According to r²SCAN, an O vacancy near the interface of SiO2 on Si3N4 (model 2) (5.4 Å into the amorphous SiO2 from interface 1, at a site bonded to 2 Si) (remark: one site in one model; shallow levels aren't counted) has a stable charge across the gap of amorphous Si3N4 of 0.00 e.